DFT results

According to HISS, interstitial H near the interface of Al2O3 on cation-terminated In0.5Ga0.5As(001) (0.1 Å into the amorphous Al2O3 from interface 1, the upper cation-terminated (001) face of In0.5Ga0.5As against Al2O3, bonded to 1 O at charge +1, bonded to 1 O at charge -1) (remark: one site in one model; shallow levels aren't counted) has a stable charge across the gap of In0.5Ga0.5As of 1 e.